formula	symmetry	functional	result
TaPtZn	P63/mmc	DFT-PBE	density ρ 15.64 g/cm3; decomposition energy ΔEd (compound minus competing phases) 18 meV per atom; atomisation energy per atom 5.39 eV/atom; density of states at the Fermi level 0.42 per eV per atom
RbNa(NO3)2	C2	DFT (r2SCAN)	atomic volume 15.2 Å³/atom
calcite-type FeBO3	R-3c	r2SCAN+rVV10	theoretical minimum direct band gap 1.78 eV
AgTiF6	C2	r2SCAN+U	heat of formation -2.69 eV/atom
Al4P2Se3	Cc	hybrid DFT (HSE06)	theoretical minimum direct band gap 2.51 eV; density ρ 3.24 g/cm3
GaCrO3	R3c	r2SCAN+rVV10	heat of formation -2.30 eV/atom
RbSbF6	R-3	GW (G0W0@r2SCAN)	theoretical bandgap 10.47 eV
Ra2OsO5	P4/mmm	DFT (r2SCAN)	net magnetic moment μ 0.00 Bohr magnetons per atom